First-principles data

formula  symmetry  system  functional  remark  result
wurtzite AlN  P63mc  Ag on Al's site, charge 0, spin 1, about C1 symmetry, nucleus: Al with 4 N at 1.88 to 1.90 Å, 4.6 Å from the atom with the most spin  PBEsol on HSE06 geometries  -  ²⁷Al quadrupolar coupling constant 3.34 MHz; N↑ − N↓ in the atom's Voronoi cell 0.002 electrons
Al(CH₃)₂Cl* dissociation to Al(CH₃)₂* and Cl* on the Al/Co-terminated CoAl(110) surface at a preadsorbed CO coverage of 6.6 nm⁻²  -  surface cell area 0.91 nm²  r2SCAN+rVV10//rev-vdW-DF2  the same calculation in rev-vdW-DF2 missed its lab check on clean surfaces' barriers; the slab's lower magnetic state isn't used  activation energy from the adsorbed reactant 0.50 eV
non-crystalline Ga-Zn oxide of metal composition Ga:Zn = 2:1  -  O atom (bonded to 2 Ga and 1 Zn; 3.97 Å from the defect) at interstitial H (charge -1; as H on metal; nearest metals Ga at 1.5 Å, Ga at 2.6 Å, Ga at 2.8 Å, Ga at 3.1 Å and Zn at 3.1 Å)  HSE06 on r2SCAN geometries  such values missed their lab check; a learned potential made the glass; usually not the lowest form at this charge; includes a lasting rearrangement of the glass  nuclear quadrupole coupling constant C_Q of ¹⁷O 5.81 MHz
FeF₃(011̄2) at its fivefold site  -  reaction Fe* + 3 F* + SiBr4(g) → Fe vacancy + FeF2Br(g) + SiFBr3(g) at a top Fe atom (originally bonded to 5 F), 1.33 nm² surface cell  rev-vdW-DF2//r2SCAN+rVV10  r2SCAN+rVV10 missed its lab check on which materials etch  overall reaction energy per atom removed 2.95 eV